yttrium gallium nitride (Y6Ga2N) [Fm-3m] by r²SCAN => density 5.289 g/cm^3, average nearest-neighbor distance ⟨dNN⟩ 2.565 Å, a-axis lattice constant 9.520 Å, mean first-shell distance ⟨R⟩ for the Y site 2.337 Å
calcium scandium oxide (Ca3Sc2O6) [I4/mmm] by HSE06 => density 3.371 g/cm^3, average nearest-neighbor distance ⟨dNN⟩ 2.069 Å, a-axis lattice constant 3.984 Å, c-axis length 19.00 Å, mean distance d_avg of the 5 nearest atoms from the Sc site 2.011 Å
Ag2CuRu2 [I4/mmm] by r²SCAN => density 10.88 g/cm^3, average nearest-neighbor distance ⟨dNN⟩ 2.630 Å, a-axis lattice constant 2.761 Å, c-axis length 19.28 Å, mean distance d_avg of the 13 nearest atoms from the Ru site 2.812 Å
intermetallic Ni3ZnAg2Cu9 [Cm] by PBEsol => density 9.493 g/cm^3, average nearest-neighbor distance ⟨dNN⟩ 2.499 Å, a-axis lattice constant 4.464 Å, unit cell dimension b 7.730 Å, c-axis length 10.54 Å, β (conventional cell) 98.06 °
C10Cl4N4S4 [P21/c] by r2SCAN+D3(BJ) => density 1.978 g/cm^3, average nearest-neighbor distance ⟨dNN⟩ 1.470 Å, a-axis lattice constant 6.910 Å, unit cell dimension b 6.145 Å, c-axis length 17.80 Å, β (conventional cell) 97.71 °
intermetallic NbNi2Al [P4/mmm] by r²SCAN => density 7.666 g/cm^3, average nearest-neighbor distance ⟨dNN⟩ 2.513 Å, a-axis lattice constant 2.783 Å, c-axis length 6.636 Å, mean distance d_avg of the 12 nearest atoms from the Ni site 2.647 Å
FeRh3Ni3 [I4mm] by PBEsol => density 10.73 g/cm^3, average nearest-neighbor distance ⟨dNN⟩ 2.518 Å, a-axis lattice constant 2.609 Å, c-axis length 24.59 Å, mean distance d_avg of the 12 nearest atoms from the Rh site 2.602 Å
cerium tin oxide (Ce2SnO) [P4/nmm] by PBEsol => density 7.365 g/cm^3, average nearest-neighbor distance ⟨dNN⟩ 2.562 Å, a-axis lattice constant 4.575 Å, c-axis length 8.940 Å, mean first-shell distance ⟨R⟩ for the Ce site 2.389 Å